First-principles data

formula & symmetry & method & result \\
\hline
monoclinic NaCuAl$_2$S$_4$ & Pc & HSE06 & calculated energy band gap 3.58 eV \\
orthorhombic Na$_2$Hg$_2$CdS$_4$ & Pbcn & HSE06 & calculated smallest direct gap 2.63 eV; calculated E$_g$ (with SOC) 2.63 eV \\